Simulation summary

## AgCu2Al3(110) (P2/m), 9.5 Å film
DFT-LDA results
density of states N(E) averaged over approximately EF ± 0.2 eV: 0.252 states/eV per atom

## IrCu (P-6m2), (11-20) surface, 5.3 Å film
WC results
density of states N(E) averaged over approximately EF ± 0.2 eV: 1.041 states/eV per atom

## TiMoN2 (P-6m2)
GGA-PBEsol results
density of states N(E) averaged over approximately EF ± 0.2 eV: 0.344 states/eV per atom
mean Fermi velocity ⟨vF⟩: 2.078 10⁵ m/s
Hill shear modulus: 227.5 GPa
modulus of elasticity (Hill average): 555.4 GPa
C11: 614.4 GPa
C12: 204.5 GPa

## HfTiN2 (P4/mmm)
PW91 results
density of states N(E) averaged over approximately EF ± 0.2 eV: 0.411 states/eV per atom
mean Fermi velocity ⟨vF⟩: 7.296 10⁵ m/s

## TaNbN (P4/nmm), (100) surface, 6.2 Å film
GGA-PBEsol results
density of states N(E) averaged over approximately EF ± 0.2 eV: 0.809 states/eV per atom

## PrHg2 (P6/mmm)
GGA-PBEsol results
remark: not the ground state
density of states N(E) averaged over approximately EF ± 0.2 eV: 3.436 states/eV per atom
mean Fermi velocity ⟨vF⟩: 0.877 10⁵ m/s
spin polarization near the Fermi level: 88.64 %
maximum site-projected spin moment: 2.745 μ_B

## Zr4TiC5(100) (C2/m), 9.5 Å film
GGA-PBE results
density of states N(E) averaged over approximately EF ± 0.2 eV: 0.490 states/eV per atom

## LiBC5 (Amm2)
SCAN results
density of states N(E) averaged over approximately EF ± 0.2 eV: 0.021 states/eV per atom

## Cu, (110)-oriented slab, about 9 Å thick
r²SCAN results
density of states N(E) averaged over approximately EF ± 0.2 eV: 0.273 states/eV per atom

## CrSeTe (P3m1), 2D form, 3 layers
r²SCAN results
density of states N(E) averaged over approximately EF ± 0.2 eV: 0.416 states/eV per atom
spin polarization near the Fermi level: 46.31 %
maximum site-projected spin moment: 2.738 μ_B

## Pt2Mo-type VNi2
GGA-PBE results
density of states N(E) averaged over approximately EF ± 0.2 eV: 0.894 states/eV per atom
mean Fermi velocity ⟨vF⟩: 3.329 10⁵ m/s

## WMo2(010) (Fmmm), 8.9 Å film
DFT-LDA results
density of states N(E) averaged over approximately EF ± 0.2 eV: 0.921 states/eV per atom

## TlAuP2 (R3m)
GGA-PBEsol results
density of states N(E) averaged over approximately EF ± 0.2 eV: 0.605 states/eV per atom
mean Fermi velocity ⟨vF⟩: 5.959 10⁵ m/s

## MoPI (P63mc), 2D form, 2 layers
PBE+D3(BJ) results
density of states N(E) averaged over approximately EF ± 0.2 eV: 0.492 states/eV per atom

## TiVSi2(100) (Immm), 6.8 Å film
GGA-PBEsol results
density of states N(E) averaged over approximately EF ± 0.2 eV: 0.801 states/eV per atom

## PtSb2 (P-3m1)
GGA-PBEsol results
density of states N(E) averaged over approximately EF ± 0.2 eV: 0.554 states/eV per atom
mean Fermi velocity ⟨vF⟩: 9.197 10⁵ m/s

## NbSSe (R3m), 2D form, 3 layers
rev-vdW-DF2 results
density of states N(E) averaged over approximately EF ± 0.2 eV: 0.932 states/eV per atom

## Fe5Ni2(100) (C2/m), 12.2 Å film
GGA-PBEsol results
density of states N(E) averaged over approximately EF ± 0.2 eV: 1.085 states/eV per atom
spin polarization near the Fermi level: -37.94 %
maximum site-projected spin moment: 2.626 μ_B

## O1-CoO2 (P-3m1), sheet, 1 layer
PBE+D3(BJ) results
density of states N(E) averaged over approximately EF ± 0.2 eV: 0.711 states/eV per atom
spin polarization near the Fermi level: -90.04 %
maximum site-projected spin moment: 0.760 μ_B

## SrSi2(11-20) (R-3m), 7.8 Å film
r2SCAN+D3(BJ) results
density of states N(E) averaged over approximately EF ± 0.2 eV: 0.446 states/eV per atom

## AgMg3 (P63/mmc)
LDA (VWN) results
density of states N(E) averaged over approximately EF ± 0.2 eV: 0.327 states/eV per atom

## HfTi2N3(10-10) (P-3m1), 10.6 Å film
GGA-PBEsol results
density of states N(E) averaged over approximately EF ± 0.2 eV: 0.461 states/eV per atom

## bcc Cr(110), 6.0 Å film
GGA-PBEsol results
remark: doubtful
density of states N(E) averaged over approximately EF ± 0.2 eV: 1.179 states/eV per atom

## hexagonal NiSe (P63/mmc), (10-10) surface, 9.5 Å film
GGA-PBEsol results
density of states N(E) averaged over approximately EF ± 0.2 eV: 0.667 states/eV per atom

## CoPdSi2 (P21)
GGA-PBE results
density of states N(E) averaged over approximately EF ± 0.2 eV: 0.439 states/eV per atom

## B1 ZrC(001), 18.7 Å film
GGA-PBEsol results
density of states N(E) averaged over approximately EF ± 0.2 eV: 0.121 states/eV per atom

## CoNiGeSi(010) (P21/m), 6.5 Å film
RPBE results
density of states N(E) averaged over approximately EF ± 0.2 eV: 0.656 states/eV per atom

## TaNiSi2 (Pmn21)
r²SCAN results
density of states N(E) averaged over approximately EF ± 0.2 eV: 0.469 states/eV per atom

## SrAs(10-10) (P-62m), 14.3 Å film
GGA-PBE results
remark: doubtful
density of states N(E) averaged over approximately EF ± 0.2 eV: 0.191 states/eV per atom

## Zr2N (P42/mnm), (001) surface, 8.2 Å film
WC results
density of states N(E) averaged over approximately EF ± 0.2 eV: 0.934 states/eV per atom

## LaIrNiAs2 (P4/nmm)
GGA-PBEsol results
density of states N(E) averaged over approximately EF ± 0.2 eV: 0.525 states/eV per atom

## MnSiSb2 (P3m1)
GGA-PBEsol results
density of states N(E) averaged over approximately EF ± 0.2 eV: 0.499 states/eV per atom
mean Fermi velocity ⟨vF⟩: 4.031 10⁵ m/s
spin polarization near the Fermi level: -37.00 %
maximum site-projected spin moment: 3.488 μ_B